Simulation summary

At the HSE level, Ti2MoAu (P4/mmm) shows a density of states N(E) averaged over approximately EF ± 0.2 eV of 0.618 states/eV per atom, a mean carrier speed at the Fermi energy of 4.007 10⁵ m/s, a second-order elastic constant C11 of 280.2 GPa, a second-order elastic constant C12 of 132.1 GPa, a second-order elastic constant C13 of 119.0 GPa and a second-order elastic constant C33 of 241.5 GPa.
At the r²SCAN level, AgTlSe2 (R-3m) shows a density of states N(E) averaged over approximately EF ± 0.2 eV of 0.602 states/eV per atom and a mean carrier speed at the Fermi energy of 4.894 10⁵ m/s.
According to optB86b-vdW, InAsO2 (R-3m) has a density of states N(E) averaged over approximately EF ± 0.2 eV of 0.154 states/eV per atom and a mean carrier speed at the Fermi energy of 10.44 10⁵ m/s.
At the HSE level, MgPt5P (P4/mmm) shows a density of states N(E) averaged over approximately EF ± 0.2 eV of 0.312 states/eV per atom.
According to LDA, BaCuZn2 (R-3m) has a density of states N(E) averaged over approximately EF ± 0.2 eV of 0.661 states/eV per atom and a mean carrier speed at the Fermi energy of 5.172 10⁵ m/s.
According to r2SCAN+D3(BJ), In4GaN4Sb (R3m) (remark: doubtful) has a density of states N(E) averaged over approximately EF ± 0.2 eV of 0.113 states/eV per atom.
According to AM05, PtLiAgSb (F-43m) has a density of states N(E) averaged over approximately EF ± 0.2 eV of 0.281 states/eV per atom and a mean carrier speed at the Fermi energy of 8.616 10⁵ m/s.
According to mBEEF, W5Nb3 (P-4m2) (remark: doubtful) has a density of states N(E) averaged over approximately EF ± 0.2 eV of 0.785 states/eV per atom.
According to HSE12s, Mg3SnS4 (P4/mmm) has a density of states N(E) averaged over approximately EF ± 0.2 eV of 0.016 states/eV per atom.
At the GGA-PBEsol level, RuAl3 (Pmmn) (lattice parameters set to AgAl3 values) shows a density of states N(E) averaged over approximately EF ± 0.2 eV of 0.635 states/eV per atom.
According to HSEsol, trinickel carbide (Ni3C) (R-3c) (under uniaxial strain of -1% in the [11-20] direction) has a density of states N(E) averaged over approximately EF ± 0.2 eV of 0.362 states/eV per atom, an energy difference ΔE with respect to the unstrained lattice of 0.378 meV/atom and an applied uniaxial stress (σ > 0 for tension) of -1.511 GPa.
At the HSE level, In2B3P5 (Imm2) (lattice parameters set to Ga2B3P5 values) shows a density of states N(E) averaged over approximately EF ± 0.2 eV of 0.029 states/eV per atom.
At the GGA-PBEsol level, GdCuMnGe2 (I-4m2) (biaxial ε∥ = -1.2%, (100) plane) shows a density of states N(E) averaged over approximately EF ± 0.2 eV of 0.532 states/eV per atom, a spin polarization near the Fermi level of -27.72 %, a highest spin moment of any atom of 7.059 Bohr magnetons, an energy difference ΔE with respect to the unstrained lattice of 3.020 meV/atom and a mean in-plane stress σ∥ (positive = tensile) of -2.466 GPa.
According to r2SCAN+rVV10, GeSc2STe3 (R3m) (biaxial ε∥ = +1%, (0001) plane) has a density of states N(E) averaged over approximately EF ± 0.2 eV of 0.251 states/eV per atom, an energy difference ΔE with respect to the unstrained lattice of 1.757 meV/atom and a mean in-plane stress σ∥ (positive = tensile) of 1.057 GPa.
At the HISS+SOC level, WNi4Cu (F-43m) shows a density of states N(E) averaged over approximately EF ± 0.2 eV of 0.642 states/eV per atom.
At the HISS level, Hf3N (R-3c) shows a density of states N(E) averaged over approximately EF ± 0.2 eV of 0.476 states/eV per atom.
At the rev-vdW-DF2 level, Fe2Co3Ge (P-3m1) (under uniaxial strain of -3% in the [0001] direction) shows a density of states N(E) averaged over approximately EF ± 0.2 eV of 0.921 states/eV per atom, a spin polarization near the Fermi level of -59.94 % and a highest spin moment of any atom of 2.737 Bohr magnetons.
According to r2SCAN+rVV10, Ni4GaGe3 (Im-3m) has a density of states N(E) averaged over approximately EF ± 0.2 eV of 0.364 states/eV per atom.
According to GGA-PBEsol, PdF3 (R-3c) has a density of states N(E) averaged over approximately EF ± 0.2 eV of 0.709 states/eV per atom.
According to WC, GaBiS4 (Cmmm) has a density of states N(E) averaged over approximately EF ± 0.2 eV of 0.694 states/eV per atom.
At the r²SCAN level, CaZnGa2Al (I-4m2) (biaxial ε∥ = -1.5%, (001) plane) shows a density of states N(E) averaged over approximately EF ± 0.2 eV of 0.177 states/eV per atom, an energy difference ΔE with respect to the unstrained lattice of 4.140 meV/atom and a mean in-plane stress σ∥ (positive = tensile) of -2.369 GPa.
According to GGA-PBEsol, PtAgGa6 (P-6m2) has a density of states N(E) averaged over approximately EF ± 0.2 eV of 0.362 states/eV per atom.
At the LAK level, TiCu4 (I4/m) shows a density of states N(E) averaged over approximately EF ± 0.2 eV of 0.473 states/eV per atom.
According to r²SCAN, PdFeOTe (P4/nmm) (under uniaxial strain of -1% in the [110] direction) (remark: doubtful: it relaxed to a cell whose proportions differ from the given one's by over 8%) has a density of states N(E) averaged over approximately EF ± 0.2 eV of 0.434 states/eV per atom, a spin polarization near the Fermi level of -30.49 %, a highest spin moment of any atom of 3.720 Bohr magnetons, an energy difference ΔE with respect to the unstrained lattice of 1.232 meV/atom and an applied uniaxial stress (σ > 0 for tension) of -2.262 GPa.
According to MS-PBEl, Ta2Li (P2_1/m) (under 5 GPa pressure) has a density of states N(E) averaged over approximately EF ± 0.2 eV of 0.920 states/eV per atom.
According to HSE, MgLaYAl (F-43m) has a density of states N(E) averaged over approximately EF ± 0.2 eV of 0.390 states/eV per atom and a mean carrier speed at the Fermi energy of 4.787 10⁵ m/s.
According to PBEsol+SOC, NiAgAl (Cmcm) has a density of states N(E) averaged over approximately EF ± 0.2 eV of 0.421 states/eV per atom.
According to AM05, PbRhCl6 (R-3m) (on the lattice of BaRhCl6) has a density of states N(E) averaged over approximately EF ± 0.2 eV of 0.858 states/eV per atom, a spin polarization near the Fermi level of -28.49 % and a highest spin moment of any atom of 0.385 Bohr magnetons.
At the LDA level, BaMg4Ga2Pb (P4/mmm) shows a density of states N(E) averaged over approximately EF ± 0.2 eV of 0.340 states/eV per atom.
At the GGA-PBEsol level, InSn (P4/mmm) (under 4 GPa pressure) shows a density of states N(E) averaged over approximately EF ± 0.2 eV of 0.478 states/eV per atom and a mean carrier speed at the Fermi energy of 12.27 10⁵ m/s.
According to HSE, LaYInZn (F-43m) has a density of states N(E) averaged over approximately EF ± 0.2 eV of 0.580 states/eV per atom, a mean carrier speed at the Fermi energy of 4.047 10⁵ m/s, a Hill-averaged shear modulus GH of 32.65 GPa, a Young's modulus E in the Hill approximation of 81.84 GPa, a second-order elastic constant C11 of 80.00 GPa and a second-order elastic constant C12 of 42.98 GPa.
At the vdW-DF2 level, MgLaScCd (F-43m) shows a density of states N(E) averaged over approximately EF ± 0.2 eV of 1.308 states/eV per atom and a mean carrier speed at the Fermi energy of 2.396 10⁵ m/s.